Computed values

YAH (YAlO3); PBE; total energy with respect to the Pm-3m structure -76.29 meV atom⁻¹
trigonal MoSeTe (space group P-3m1), -3.6% isotropic strain within the (0001) plane; optB88-vdW; frequency of the lowest Γ-point optical mode (negative values denote imaginary frequencies) 19.60 cm-1
tetragonal NaBaHfBiO6 (space group P4/nmm); r2SCAN (remark: doubtful); direction-averaged hole mass mh (harmonic mean) 1.399 m0
trigonal ordered In1.5Al0.5BN3 (space group P31m); PET-OMat-S (machine-learned potential); frequency of the lowest Γ-point optical mode (negative values denote imaginary frequencies) -167.2 cm-1